Computed values

[HSE06-D3(BJ)//r2SCAN+rVV10] α-cristobalite SiO2(101) with 4.9 single silanols per nm², reaction O-AlBr2* + H → O-AlBr* + HBr (ligand's removal by a hydrogen atom; following O-H* + AlBr3 → O-AlBr2* + HBr; the grafted Al is bonded to one O and one OH of the surface), 1.63 nm² cell (remark: not checked against measurements): E_a (from the adsorbed state) = 0.68 eV, relative energy of the TS (separated reactants = 0) = 0.67 eV, activation barrier for the reverse reaction, starting from the adsorbed products = 0.09 eV, overall activation energy (maximum energy increase from any state to any later state, including desorption) = 0.96 eV
[HSE06-D3//r2SCAN+rVV10] ClF₃ adsorption on fluorinated monoclinic HfO₂(001), bridging F coverage 7.6 nm⁻², molecular adsorbate, areal density 0.95 nm⁻² (remark: not checked against measurements; one of several forms of this termination; the surface is metastable, as it has a lower form; at best metastable, as a reacted form is lower in r2SCAN+rVV10): adsorption energy, defined as E(adsorbate/surface) − E(surface) − E(free adsorbate) = -0.72 eV